Computed values

At the r2SCAN meta-GGA level, a neutral Cd monovacancy (V_Cd) (site 2 of 3) in monoclinic Cd3Zn3Se5Te (space group Cm, no. 8) (36-atom host supercell) shows an average outward displacement of the defect's nearest neighbors of -0.266 Å and a maximum host-atom displacement of 0.290 Å.